{"compound": "BiFO2Pb", "space_group": "#11", "method": "PBEsol", "lowest zone-center optical phonon frequency (negative if imaginary) [1/cm]": 57.59}
{"compound": "ordered InGaS1.5Se1.5", "space_group": "#146", "method": "HSE06", "theoretical max. energy gap near E_F [eV]": 0.392, "theoretical E_gap (HOMO-LUMO) [eV]": 0.392}
{"compound": "chalcopyrite silver gallium telluride", "system": "Au on the Ag site, 1/8 substitution", "method": "PBEsol", "substitutional energy [eV]": 0.21}
{"compound": "L12 TaCo3", "space_group": "Pm-3m", "system": "Al substituting for Ta, 1 in 8", "method": "rVV10", "mean density of states in a window of roughly ±0.4 eV centred on E_F [states/eV per atom]": 1.248}
{"compound": "HgKS", "space_group": "#12", "method": "r²SCAN", "hole eff. mass (directional harmonic avg.) [m0]": 1.561}
{"compound": "NaH3Co2Mo2O10", "space_group": "C2/m", "method": "PBEsol+DMFT", "largest screened d-shell local moment in the paramagnetic phase [μ_B]": 2.859, "largest unscreened (instantaneous) d-shell local moment [μ_B]": 2.887}
{"compound": "ordered LiBSe0.5S1.5", "space_group": "#5", "method": "r²SCAN", "hole eff. mass (directional harmonic avg.) [m0]": 0.469, "mixing enthalpy with respect to I-42d LiBSe2 and I-42d LiBS2 [meV/atom]": 2.768}
{"compound": "CrCo5As", "space_group": "P4/mmm", "system": "neutral Cr-on-As antisite, 28-atom cell", "method": "PBEsol+DMFT", "largest screened d-shell local moment in the paramagnetic phase [μ_B]": 0.406, "largest unscreened (instantaneous) d-shell local moment [μ_B]": 2.053}